Calculated properties

transition-state theory on optB88-vdW//r2SCAN+rVV10 gives the reaction MoOCl4 → MoCl4* + O* (in which further bonds part too) on TiN(111):F (one F in each N site of the next layer to grow) (0.93 nm² cell, gas at 10 Pa) (remark: r2SCAN+rVV10 missed its lab check on sticking probabilities; a structure isn't fully relaxed; its electronic state is in doubt; other bonds change too; the path was followed in a higher electronic state; the saddle may be that of another motion) a base-10 logarithm of the reverse rate coefficient in s⁻¹ at 250 °C of -3.5 and a log10 of the reaction probability at 250 °C of -0.9.
transition-state theory on r2SCAN+rVV10 predicts that the reaction [C2H2O2]H* + RuO4 → [C2H2O2]ORuO2(OH)* at a full inhibitor layer of acetic acid (bound by AcOH → C2H3O2* + ½ H2; 7.6 per nm²) on bare Ru(0001) slab (1.57 nm² cell, gas at 10 Pa) (remark: not checked against measurements; each molecule is taken to wait as the bound ion; from a constrained structure, not a true saddle; with estimated vibrations) has a base-10 logarithm of the reverse rate coefficient in s⁻¹ at 250 °C of -0.4.
transition-state theory on ωB97M-V//r2SCAN+rVV10 gives the reaction O-H* + SiH(NMe2)3 → O-SiH(NMe2)2* + HNMe2 (SiH(NMe2)3 = tris(dimethylamino)silane) on methyl-terminated amorphous SiO₂ with residual OH (2.8 Si-CH₃ and 1.4 OH per nm²), a model of SiOCH (1.45 nm² cell, gas at 10 Pa) (remark: r2SCAN+rVV10 missed its lab check on sticking probabilities; one patch of a glass that a learned potential made; the slab may have a lower form) a base-10 logarithm of the reverse rate coefficient in s⁻¹ at 250 °C of 0.5.
transition-state theory on optB88-vdW//r2SCAN+rVV10 predicts that the reaction MoOCl4 → MoOCl3* + Cl* on bare c-TaN(100) (distorted) (1.54 nm² cell, gas at 10 Pa) (remark: r2SCAN+rVV10 missed its lab check on sticking probabilities; a structure isn't fully relaxed; its electronic state is in doubt; other bonds change too; the ideal slab's distortion is peculiar to this cell) has a base-10 logarithm of the reverse rate coefficient in s⁻¹ at 250 °C of 4.4 and a log10 of the reaction probability at 250 °C of 0.0.